First-principles data

Mn impurity at the hcp Ru (11-24)[1-100] symmetric tilt GB, substituting for Ru, 1.55 solute atoms per nm²
functional: r2SCAN
shortest Mn–Ru interatomic distance: 2.73 angstrom
Bader charge of the Mn solute: 0.75 e
solute-induced expansion normal to the boundary (relative to the clean boundary): 0.02 angstrom
manganese solute magnetic moment: 3.70 μ_B